Computed values

Task: estimate the RPBE ΔSCF on r2SCAN+rVV10 geometries result for a surface Ta atom (bonded to 10 Ta, and to O of the adsorbate; 0.1 Å above the adsorbate-free surface's top heavy atom; one of 2 alike) beside intact adsorbed iPrOH on Ta(110) (clean surface) (coverage 0.81 per nm²) (remark: at best metastable, as a reacted form is lower).
Answer: BE(Ta 4f7/2) relative to the Fermi edge with single-line experimental calibration 22.06 eV and Ta 4f7/2 relative binding energy (substrate line set to zero) 0.49 eV

Q: What does RPBE ΔSCF on r2SCAN+rVV10 geometries give for a surface Ta atom (bonded to H and 3 N, and to C and Si of the adsorbate; 0.1 Å above the adsorbate-free surface's top heavy atom) beside reacted SiMe2(NMe2)2 (split into C4H12NSi (on Ta) and C2H6N (on Ta)) on bare θ-TaN(0001), ending in Ta (coverage 1.12 per nm²) (remark: its lab check passed, but had no case like this; the surface is metastable, as it has a lower form; its calibration, in a metal, may not carry over; other products may be lower)?
A: The BE(Ta 4f7/2) relative to the Fermi edge with single-line experimental calibration is 22.68 eV.